Simulation summary

Task: estimate the derived from HSE06, and from the study of doping limits (r2SCAN+rVV10, against HSE06's band edges) result for NaMg₂AlTe₄ in Pc.
Answer: span between the two doping limits 1.01 eV

Task: estimate the derived from HSE06, and from the study of doping limits (r2SCAN, against HSE06's band edges) result for Mg₅Ga₂Se₈ in P2.
Answer: span between the two doping limits 1.10 eV

Q: What does derived from HSE06, and from the study of doping limits (r2SCAN, against HSE06's band edges) give for beryllium diphosphide (BeP₂) in C2/c?
A: The span between the two doping limits is 3.13 eV.

Q: What does derived from HSE06, and from the study of doping limits (r2SCAN+rVV10, against HSE06's band edges) give for Al₃SbTe₃ in Pna2₁?
A: The span between the two doping limits is 1.20 eV.